First-principles data

The (010) face of MgCdSSe [Pm, #6] (14.6 Å slab) was studied in mBEEF, where its E_vac − E_VBM equals 6.5 eV.
Within rev-vdW-DF2, a nanosheet of magnesium cadmium iodide MgCdI₄ [P2/m, #10] (1-layer) is found to have a theoretical electronic band gap of 2.2 eV.